Calculated properties

Task: estimate the r2SCAN result for F-43m SiGe with [Al_Si] = 1.5×10²¹ cm⁻³ (6.25% of Si sites) (ordered alloy, periodic array of neutral dopants, at the undoped r2SCAN lattice, no spin-orbit coupling) (remark: not checked against measurements).
Answer: number of mobile holes per impurity atom 1

Q: What does TASK on r2SCAN+rVV10 geometries give for hexagonal MoS2 (2H, P63/mmc) with 6.25% As occupancy of the S site (2.3×10²¹ As atoms/cm³) (bulk layered crystal, periodic array of neutral dopants, at the undoped r2SCAN+rVV10 lattice, no spin-orbit coupling) (remark: not checked against measurements)?
A: The number of mobile holes per impurity atom is 1.

Task: estimate the LAK on r2SCAN geometries result for 3C-SiC (F-43m) at a substitutional Ga doping level of 7.6×10²⁰/cm³ (1.56% of Si sites) (periodic array of neutral dopants, at the undoped r2SCAN lattice, no spin-orbit coupling) (remark: not checked against measurements; one dopant per cell can't show mixed charge states).
Answer: number of mobile holes per impurity atom 1

Task: estimate the TASK on r2SCAN+rVV10 geometries result for 2H-MoS2:V (P63/mmc, [V] = 3.7×10²⁰ cm⁻³, 2% of Mo sites) (bulk layered crystal, periodic array of neutral dopants, at the undoped r2SCAN+rVV10 lattice, no spin-orbit coupling) (remark: not checked against measurements).
Answer: number of mobile holes per impurity atom 1

Q: What does TASK on r2SCAN geometries give for Si (Fd-3m) with Ga on 3.12% of the Si sites (1.5×10²¹ cm⁻³) (periodic array of neutral dopants, at the undoped r2SCAN lattice, no spin-orbit coupling) (remark: not checked against measurements)?
A: The number of mobile holes per impurity atom is 1.

Task: estimate the LAK on r2SCAN+rVV10 geometries result for 2H-MoSe2:V (P63/mmc, [V] = 5.0×10²⁰ cm⁻³, 3.12% of Mo sites) (bulk layered crystal, periodic array of neutral dopants, at the undoped r2SCAN+rVV10 lattice, no spin-orbit coupling) (remark: not checked against measurements).
Answer: number of mobile holes per impurity atom 1

Q: What does LAK on r2SCAN geometries give for C-doped InAs (F-43m, 5.6×10²⁰ cm⁻³, 3.12% of As sites substituted) (periodic array of neutral dopants, at the undoped r2SCAN+rVV10 lattice, no spin-orbit coupling) (remark: not checked against measurements)?
A: The number of mobile holes per impurity atom is 1.

Q: What does r2SCAN give for Al-doped SiGe (F-43m, 3.7×10²⁰ cm⁻³, 1.56% of Si sites substituted) (ordered alloy, periodic array of neutral dopants, at the undoped r2SCAN lattice, no spin-orbit coupling) (remark: not checked against measurements)?
A: The number of mobile holes per impurity atom is 1.

Task: estimate the LAK on r2SCAN geometries result for InAs (F-43m) with Si on 1.56% of the As sites (2.8×10²⁰ cm⁻³) (periodic array of neutral dopants, at the undoped r2SCAN+rVV10 lattice, no spin-orbit coupling) (remark: not checked against measurements).
Answer: number of mobile holes per impurity atom 1

Q: What does TASK on r2SCAN+rVV10 geometries give for hexagonal MoS2 (2H, P63/mmc) with 12.5% Nb occupancy of the Mo site (2.3×10²¹ Nb atoms/cm³) (bulk layered crystal, periodic array of neutral dopants, at the undoped r2SCAN+rVV10 lattice, no spin-orbit coupling) (remark: not checked against measurements)?
A: The number of mobile holes per impurity atom is 1.

Q: What does TASK on r2SCAN geometries give for P-4m2 Si3Ge with 3.8×10²⁰ Ga atoms/cm³ occupying 1.04% of the Si positions (ordered alloy, periodic array of neutral dopants, site beside 2 Si and 2 Ge, at the undoped r2SCAN lattice, site symmetry mm2, no spin-orbit coupling) (remark: not checked against measurements; another form is close in energy, and other methods may prefer it)?
A: The number of mobile holes per impurity atom is 1.

Task: estimate the HSE06 on r2SCAN geometries result for Cd-doped InP (F-43m, 6.1×10²⁰ cm⁻³, 3.12% of In sites substituted) (periodic array of neutral dopants, at the undoped r2SCAN+rVV10 lattice, no spin-orbit coupling) (remark: not checked against measurements).
Answer: number of mobile holes per impurity atom 1 and calculated host bandgap before doping 1.393 eV

Q: What does LAK on r2SCAN geometries give for P-4m2 Si3Ge with 3.8×10²⁰ Al atoms/cm³ occupying 1.04% of the Si positions (ordered alloy, periodic array of neutral dopants, site beside 2 Si and 2 Ge, at the undoped r2SCAN lattice, site symmetry mm2, no spin-orbit coupling) (remark: not checked against measurements; another form is close in energy, and other methods may prefer it)?
A: The number of mobile holes per impurity atom is 1.

Q: What does LAK on r2SCAN geometries give for Ga-doped SiGe (F-43m, 2.2×10²⁰ cm⁻³, 0.926% of Si sites substituted) (ordered alloy, periodic array of neutral dopants, at the undoped r2SCAN lattice, no spin-orbit coupling) (remark: not checked against measurements)?
A: The number of mobile holes per impurity atom is 1.

Task: estimate the r2SCAN result for Si3Ge (P-4m2) with Ga on 2.08% of the Ge sites (2.5×10²⁰ cm⁻³) (ordered alloy, periodic array of neutral dopants, at the undoped r2SCAN lattice, no spin-orbit coupling) (remark: not checked against measurements).
Answer: number of mobile holes per impurity atom 1

Task: estimate the LAK on r2SCAN geometries result for Ge (Fd-3m) with B on 1.85% of the Ge sites (8.1×10²⁰ cm⁻³) (periodic array of neutral dopants, at the undoped r2SCAN lattice, no spin-orbit coupling, conduction band edge taken at L) (remark: not checked against measurements).
Answer: number of mobile holes per impurity atom 1